A silver substitutional on aluminum in wurtzite AlN (charge 0, spin 1, about C1 symmetry, nucleus: Ag with 4 N at 2.12 to 2.17 Å, part of the defect, 2.17 Å from the atom with the most spin) was studied in HSE (remark: transition-metal guests' couplings missed their lab check; the orbital term is left out, and may be large), where its b(¹⁰⁷Ag) (A∥ = a + 2b) equals 6.63 MHz.